Simulation summary

monoclinic hafnium dioxide, (In_Hf–Liᵢ) defect complex; HSE06; metastable (0/1-) thermodynamic transition level above the valence band edge: 5.64 eV; metastable (0/1-) thermodynamic transition level below the conduction band edge: 0.05 eV